Computed values

1. O6Si2Zr in C222, under 4.5 GPa: PET-OMAD-S (machine-learned potential) mean atomic volume 16.3 Å^3/atom